DFT results

* TaP [I41md], free-standing 0.57 nm thick (001) film, 4 atomic layers, unlike faces with the top one Ta-terminated, with 9 N atoms/nm² adsorbed in an ordered layer on the top face: r2SCAN DOS at EF per conductor atom 0.870 states/(eV atom)
* H-terminated Si(100)-(2×1) (one H per dimer atom), band of the C-C stretch of CH3 bonded to C (mixed with the skeletal bend at C bonded to three C and Hf; 2 modes per cell) at the reacting site after the step Si-H* + Hf(MeCp)2Me(OMe) → Si-Hf(MeCp)2(OMe)* + CH4, cell covering 1.2 square nanometres: PBEsol (remark: the product may have lower forms) harmonic vibrational frequency (intensity-weighted average) 629 cm⁻¹
* bare AlN(10-10), etch step *AlCl + Cl2(g) → *AlCl-Cl + Cl (on 1 Al), where Cl is shared with Al (Cl2 splitting its Cl-Cl bond; once the site has reacted with 1 Cl2), 0.93 nm² cell: HSE06-D3(BJ)//r2SCAN+rVV10 theoretical electronic gap of the starting thin slab model, counting surface states 3.67 eV, position of the slab's highest filled level prior to reaction, with the vacuum level set to zero -6.66 eV, position of the slab's lowest empty level prior to reaction, with the vacuum level set to zero -2.98 eV
* hydrolytic cleavage of the titanium–oxygen bond of the TiO2 model compound Ti(OH)F2-OTi(OH)3 by H3O⁺ in aqueous acid, explicit solvation by 3 extra waters, 1 molar etchant, hydrolytic mechanism: r2SCAN-D4/SMD//B3LYP-D4 (remark: this method missed its lab check; the change with temperature is unreliable; the metal has fewer neighbors than in many solids, so may react far more easily than its film; the metal may hold too few waters; ωB97M-V's barriers on metals are below measured ones; forms with a further bridge, which can be much lower, were left out) decadic logarithm of the Eyring–Polanyi rate per bond in s⁻¹ at 80 °C with etchant at 1 mol dm⁻³ 5.8, decadic logarithm of the Eyring–Polanyi rate per bond in s⁻¹ at 160 °C with etchant at 1 mol dm⁻³ 7.2
* wurtzite GaN [P63mc], potassium-for-gallium substitution, charge 0, spin 1, about Cs symmetry, nucleus: Ga with 4 N at 1.94 to 2.00 Å, 4.95 Å from the atom with the most spin: DD-PBE0 on HSE06 geometries (remark: the isotropic part lacks core polarization) A_iso(⁶⁹Ga) -3.83 MHz, ⁶⁹Ga anisotropic hyperfine parameter b (A∥ = a + 2b) 0.15 MHz
* the gas-phase ion-pair formation e⁻ + IrCp(vtms)(CO) → Ir(vtms)(CO)⁺ (rearranged) + Cp⁻ + e⁻, vtms: vinyltrimethylsilane: B2GP-PLYP-D3(BJ)//ωB97X-D3(BJ) (remark: not checked against measurements) thermochemical onset at 0 K 9.11 eV
* the aqueous cleavage of the Zn-O bond of Zn(OH)(H2O)2-OZn(OH)(H2O)2 (a cluster model of an oxide of In, Ga, Zn or Sn, such as IGZO or ITO) by HF2⁻ with NH4⁺, 3 further explicit waters, etchant at 1 mol/L, its parts already together, a path on which the metal first binds the new group: ωB97M-V/SMD//B3LYP-D4 (remark: this method missed its lab check; the change with temperature is unreliable; the metal has fewer neighbors than in many solids, so may react far more easily than its film; the metal may hold too few waters; ωB97M-V's barriers on metals are below measured ones; forms with a further bridge, which can be much lower, were left out) maximum Gibbs energy rise from the reactants or any on- or off-path minimum to a later transition state at 80 °C 64.0 kJ/mol, log10 of the Eyring rate constant per bond (s⁻¹) at 80 °C and 1 M preassociated etchant 3.4
* beta-Ga2O3 [C2/m], interstitial hydrogen paired with a zinc-for-gallium substitution, Ga site with 4 O ligands, mean bond length 1.84 Å, net spin moment 1 μB when the charge is +1 and 0 μB when it is 0: HSE06 (remark: such values missed their lab check) effective phonon energy ħΩ in charge state +1, along the +1/0 configuration coordinate 33 meV, relaxation energy in charge state 0, from the equilibrium geometry of charge state +1 1.34 eV, S (q = 0, from the q = +1 geometry) 31, effective phonon energy ħΩ in charge state 0, along the +1/0 configuration coordinate 39 meV, full width at half maximum of the emission band at 0 K for electron capture at charge +1 0.62 eV
* (101)-oriented alpha-cristobalite SiO2 with 4.9 Q3 Si-OH surface sites per nm², band of the bend of OH bonded to Hf (2 modes per cell) at the reacting site before the step Hf-O-H* + Zr(NMe2)4 → Hf-O-Zr(NMe2)3* + HNMe2 (earlier: HfCl4 binds at O-H and loses Cl as HCl, then H2O replaces the grafted group's Cl with OH, releasing HCl (three times)), cell covering 1.6 square nanometres: PBEsol (remark: not checked against measurements; less sure, as it couples to atoms that were held) IR intensity per cell with the field normal to the surface 3.7 km/mol
* Nb4N3 [I4/mmm], Au migration by the vacancy mechanism, on Nb's site, paired with a vacancy of Nb: PBEsol on r2SCAN geometries (remark: not checked against measurements; a lower resting form in this method isn't counted) solute–vacancy binding energy (positive = attractive) 0.67 eV
* β-Si3N4(0001) with 6.0 NH2 and 6.0 NH per nm², then modified (NH2 replaced by Br: 0.7 per nm²), recoil ejection of SiBr from the surface, kick along the outward normal to the group SiBr as a whole, which has 3 Si-N bonds to the surface and whose Si lies 2.30 Å below the highest atom, 1.50 nm² cell at 0 K: r2SCAN ⟨d(Si-N)⟩ to the surface before the kick 1.71 Å, Si–Br distance inside the group before the recoil kick 2.29 Å, Q_Bader(group) before recoil 2.24 e, net atomic charge from Bader analysis of the Si atom about to be kicked 2.97 e, mean Bader charge on the bonded N neighbors before the kick -2.20 e
* gaseous Mg(NCO)2, name: bis(isocyanato)magnesium: PBE0-D3(BJ)//ωB97X-D3(BJ) (remark: not checked against measurements; this method's vertical and adiabatic electronic energies are in an impossible order, so at least one is poor) VIE 10.16 eV, ionization energy (adiabatic) 10.22 eV